First-principles data

NaLiAu2Br4 (P2/m) by PET-OMat-S (machine-learned potential) => ΔE_mix vs. R-3m LiAuBr2 and R-3m NaAuBr2 6.306 meV/atom